Crystal; Case; Theory; Remark; Isotropic hyperfine coupling constant of ¹⁷⁷Hf [MHz]; ¹⁷⁷Hf anisotropic hyperfine parameter b (A∥ = a + 2b) [MHz]
monoclinic hafnium oxide; nearest-neighbor In_Hf–In_Hf pair, charge -1, spin 1/2, about C1 symmetry, nucleus: Hf with 7 O at 2.04 to 2.27 Å, 4.78 Å from the atom with the most spin; HSE06; "this charge is never the stable one; the isotropic part lacks core polarization"; 1.50; 0.62